* trigonal ReZrSeTe3 (space group P3m1): r2SCAN+rVV10 density of states within about 0.2 eV of the Fermi energy 0.587 states/eV per atom
* hexagonal VTa2C (space group P63/mmc): r2SCAN+D3(BJ) density of states within about 0.2 eV of the Fermi energy 0.964 states/eV per atom
* orthorhombic IrCoHf2Zr2Si4 (space group C222), cell parameters taken from Zr2Ta2CoIrSi4: LDA density of states within about 0.2 eV of the Fermi energy 0.742 states/eV per atom, spin polarization around the Fermi energy -0.61 %, highest spin magnetic moment among all atomic sites 0.268 μB
* tetragonal Al2Zn2Y (space group I4/mmm): HSE06 density of states within about 0.2 eV of the Fermi energy 0.193 states/eV per atom, shear modulus (VRH average) 58.52 GPa, isotropic Young's modulus in the Voigt–Reuss–Hill (VRH) scheme 142.2 GPa, C11 151.7 GPa, C12 40.12 GPa, C13 55.31 GPa
* tetragonal Ga2Rh3Mo (space group P4/mmm): r2SCAN density of states within about 0.2 eV of the Fermi energy 0.468 states/eV per atom
* orthorhombic PtSr2P (space group Amm2): vdW-DF2 density of states within about 0.2 eV of the Fermi energy 0.872 states/eV per atom, average Fermi velocity 2.216 10⁵ m/s
* CaRhGeSi2 (space group I4mm): LDA+SOC density of states within about 0.2 eV of the Fermi energy 0.363 states/eV per atom
* monoclinic AlZn3 (space group C2/m), under biaxial strain of -1% in the (010) plane: HSE06 density of states within about 0.2 eV of the Fermi energy 0.254 states/eV per atom, average Fermi velocity 14.50 10⁵ m/s